Computed values

| formula | symmetry | functional | interband ε2 at 0.5 eV | interband ε2 at 0.75 eV | interband ε2 at 1 eV | interband ε2 at 1.25 eV | interband ε2 at 1.5 eV | interband ε2 at 2 eV |
|---|---|---|---|---|---|---|---|---|
| Ru3CrNb4 | P4/mmm, #123 | r2SCAN | 90 | 46 | 37 | 35 | 37 | 33 |